PBEsol run on trigonal Br6 Cd1 Rb1 Sb1 [P312] finished: average volume per atom = 37.4 Å³/atom
rVV10 run on WRe2S5Te [P3m1] finished: elastic stiffness c13 = 21.82 GPa, elastic stiffness c33 = 55.37 GPa, elastic stiffness c44 = 12.12 GPa, maximum spin magnetic moment on a single atom = 0.366 μB, polycrystalline Poisson's ratio ν (Hill average) = 0.303